F/Si(100), coverage 16.9 F nm⁻², adsorbed on the clean p(2×2) buckled-dimer reconstruction, removal of one surface atom as SiF3(g), 1.18 nm² cell / RPBE//r2SCAN+rVV10 (remark: not checked against measurements; a rebuilt layer, which a real surface needn't reach; an upper bound) / removal energy (at the easiest site found, with any ligands taken from the surface) 1.34 eV